{"formula": "gaseous Mo(NtBu)2(NMe2)2⁺", "case": "doublet, cation of: bis(tert-butylimido)bis(dimethylamido)molybdenum", "xc": "ωB97X-D3(BJ)", "highest Hirshfeld spin population on one tert-butylimido ligand": 0.11, "minimum Hirshfeld spin population on a single dimethylamido ligand": 0.13, "max Hirshfeld ρ_spin (one NMe2 ligand)": 0.87}